DFT results

## MgB2GeO6 [R-3], biaxially strained by +1.5% in the (11-20) plane
HSE06+BSE results
binding energy E_b of the lowest-energy direct exciton: 0.797 eV
lowest dipole-allowed exciton energy: 5.732 eV
index of refraction n at a wavelength of 589 nm accounting for electron-hole attraction: 1.841

## BiNO2F6 [Cmmm], under 6 GPa pressure
HSE06+BSE results
binding energy E_b of the lowest-energy direct exciton: 2.653 eV
lowest dipole-allowed exciton energy: 3.252 eV
index of refraction n at a wavelength of 589 nm accounting for electron-hole attraction: 1.695

## strontium calcium fluoride (SrCa2F6) [P-31m], biaxially strained by +0.8% in the (0001) plane
HSE06+BSE results
binding energy E_b of the lowest-energy direct exciton: 1.588 eV
lowest dipole-allowed exciton energy: 7.151 eV
index of refraction n at a wavelength of 589 nm accounting for electron-hole attraction: 1.489

## scandium aluminum oxide (ScAlO3) [P21/m], biaxially strained by +3% in the (100) plane
HSE06+BSE results
binding energy E_b of the lowest-energy direct exciton: 1.375 eV
lowest dipole-allowed exciton energy: 5.308 eV
index of refraction n at a wavelength of 589 nm accounting for electron-hole attraction: 1.945

## BSe [P-3m1]
HSE06+BSE results
binding energy E_b of the lowest-energy direct exciton: 0.296 eV
lowest dipole-allowed exciton energy: 3.726 eV
index of refraction n at a wavelength of 589 nm accounting for electron-hole attraction: 2.827

## SrBi2Ga2O7 [R32], on the lattice of SrBi2Al2O7
HSE06+BSE results
binding energy E_b of the lowest-energy direct exciton: 0.667 eV
lowest dipole-allowed exciton energy: 3.713 eV
index of refraction n at a wavelength of 589 nm accounting for electron-hole attraction: 2.143

## VF5 [P4/n], at 3 GPa
G0W0+BSE results
binding energy E_b of the lowest-energy direct exciton: 3.805 eV
lowest dipole-allowed exciton energy: 4.059 eV
index of refraction n at a wavelength of 589 nm accounting for electron-hole attraction: 1.639

## potassium magnesium thallium fluoride (KMgTlF4) [I4mm]
HSE06+BSE results
binding energy E_b of the lowest-energy direct exciton: 0.946 eV
lowest dipole-allowed exciton energy: 4.186 eV
index of refraction n at a wavelength of 589 nm accounting for electron-hole attraction: 1.823

## chromium aluminum chloride (CrAlCl6) [R-3]
HSE06+BSE results
binding energy E_b of the lowest-energy direct exciton: 2.238 eV
lowest dipole-allowed exciton energy: 2.716 eV

## ordered ZnZr0.5Ti0.5O3 [R3]
HSE06+BSE results
binding energy E_b of the lowest-energy direct exciton: 0.879 eV
lowest dipole-allowed exciton energy: 4.290 eV
index of refraction n at a wavelength of 589 nm accounting for electron-hole attraction: 2.246

## rubidium silver indium fluoride (Rb2AgInF6) [Fm-3m]
HSE06+BSE results
binding energy E_b of the lowest-energy direct exciton: 1.731 eV

## hexagonal La2O3 [P-3m1]
HSE06+BSE results
remark: doubtful
binding energy E_b of the lowest-energy direct exciton: 0.487 eV
index of refraction n at a wavelength of 589 nm accounting for electron-hole attraction: 2.208
observed: refractive index = 1.89 (at 2000 nm)

## cubic CeO2, biaxially strained by -3% in the (110) plane
HSE06+BSE results
remark: doubtful
binding energy E_b of the lowest-energy direct exciton: 0.420 eV
lowest dipole-allowed exciton energy: 3.341 eV
index of refraction n at a wavelength of 589 nm accounting for electron-hole attraction: 2.680
observed: unstrained CeO2 (Fm-3m): refractive index = 2.1 (infrared)

## sodium titanium fluoride (Na3TiF7) [R3m]
G0W0+BSE results
binding energy E_b of the lowest-energy direct exciton: 3.670 eV
lowest dipole-allowed exciton energy: 5.619 eV
index of refraction n at a wavelength of 589 nm accounting for electron-hole attraction: 1.435

## potassium sodium niobium oxide (K2NaNbO4) [I-4]
HSE06+BSE results
binding energy E_b of the lowest-energy direct exciton: 1.413 eV
lowest dipole-allowed exciton energy: 4.363 eV
index of refraction n at a wavelength of 589 nm accounting for electron-hole attraction: 1.738

## Sr2SCl2 [R-3m], on the lattice of Sr2SBr2
HSE06+BSE results
binding energy E_b of the lowest-energy direct exciton: 1.059 eV
lowest dipole-allowed exciton energy: 4.178 eV
index of refraction n at a wavelength of 589 nm accounting for electron-hole attraction: 1.938

## beta-cristobalite-type GeO2 [I-42d], +1.2% uniaxial strain along [001]
HSE06+BSE results
binding energy E_b of the lowest-energy direct exciton: 1.170 eV
lowest dipole-allowed exciton energy: 4.840 eV
index of refraction n at a wavelength of 589 nm accounting for electron-hole attraction: 1.698
observed: unstrained GeO2 (amorphous): refractive index = 1.606 (fused)

## CsNa2LaI6 [R3]
HSE06+BSE results
remark: doubtful
binding energy E_b of the lowest-energy direct exciton: 1.322 eV
lowest dipole-allowed exciton energy: 3.181 eV
index of refraction n at a wavelength of 589 nm accounting for electron-hole attraction: 2.075

## LiO [P42/mnm], -1% biaxial strain in the (001) plane
HSE06+BSE results
binding energy E_b of the lowest-energy direct exciton: 3.871 eV
lowest dipole-allowed exciton energy: 4.931 eV

## beryllium hydride (BeH2) [I-42d]
HSE06+BSE results
binding energy E_b of the lowest-energy direct exciton: 0.938 eV
lowest dipole-allowed exciton energy: 6.092 eV
index of refraction n at a wavelength of 589 nm accounting for electron-hole attraction: 1.980
observed: BeH2 (phase not stated): refractive index = 1.648 (at 589 nm)

## LuGe2TaO8 [I-4], at the lattice parameters of ScGe2TaO8
HSE06+BSE results
remark: doubtful
binding energy E_b of the lowest-energy direct exciton: 0.761 eV
lowest dipole-allowed exciton energy: 4.524 eV
index of refraction n at a wavelength of 589 nm accounting for electron-hole attraction: 2.177

## gallium aluminum oxide (GaAlO3) [Cm]
HSE06+BSE results
binding energy E_b of the lowest-energy direct exciton: 0.798 eV
index of refraction n at a wavelength of 589 nm accounting for electron-hole attraction: 1.711

## rubidium lanthanum bromide (Rb3LaBr6) [R-3]
HSE06+BSE results
remark: doubtful
binding energy E_b of the lowest-energy direct exciton: 1.988 eV
lowest dipole-allowed exciton energy: 3.817 eV
index of refraction n at a wavelength of 589 nm accounting for electron-hole attraction: 1.798

## Na3TeO3F3 [R3], under 12 GPa pressure
HSE06+BSE results
binding energy E_b of the lowest-energy direct exciton: 2.243 eV
lowest dipole-allowed exciton energy: 3.212 eV
index of refraction n at a wavelength of 589 nm accounting for electron-hole attraction: 1.669

## InCdGaF6 [P312], +3.6% biaxial strain in the (0001) plane, other dimensions held
G0W0+BSE results
binding energy E_b of the lowest-energy direct exciton: 0.946 eV
lowest dipole-allowed exciton energy: 5.539 eV
index of refraction n at a wavelength of 589 nm accounting for electron-hole attraction: 1.574

## Ca2V2O7 [C2/m]
HSE06+BSE results
binding energy E_b of the lowest-energy direct exciton: 2.260 eV
lowest dipole-allowed exciton energy: 3.116 eV
index of refraction n at a wavelength of 589 nm accounting for electron-hole attraction: 1.985

## LuMoO4Cl [P-1], biaxially strained by +2% in the (001) plane
HSE06+BSE results
remark: doubtful
binding energy E_b of the lowest-energy direct exciton: 0.900 eV
index of refraction n at a wavelength of 589 nm accounting for electron-hole attraction: 2.063

## AuC2N3 [Cmcm], biaxially strained by +2.4% in the (001) plane
G0W0+BSE results
binding energy E_b of the lowest-energy direct exciton: 0.751 eV
index of refraction n at a wavelength of 589 nm accounting for electron-hole attraction: 2.196

## GaAlB2N4 [R3m], at 10 GPa
HSE06+BSE results
binding energy E_b of the lowest-energy direct exciton: 0.468 eV
lowest dipole-allowed exciton energy: 4.545 eV
index of refraction n at a wavelength of 589 nm accounting for electron-hole attraction: 2.208

## CH3Cl [Cmc21], under 6 GPa pressure
HSE06+BSE results
binding energy E_b of the lowest-energy direct exciton: 2.035 eV
index of refraction n at a wavelength of 589 nm accounting for electron-hole attraction: 1.872

## zinc oxide (ZnO2) [Pa-3], biaxially strained by +3% in the (001) plane
HSE06+BSE results
binding energy E_b of the lowest-energy direct exciton: 0.969 eV
lowest dipole-allowed exciton energy: 3.481 eV
index of refraction n at a wavelength of 589 nm accounting for electron-hole attraction: 1.917

## SrO2 [Immm], on the lattice of CaO2
HSE06+BSE results
binding energy E_b of the lowest-energy direct exciton: 1.657 eV
index of refraction n at a wavelength of 589 nm accounting for electron-hole attraction: 1.836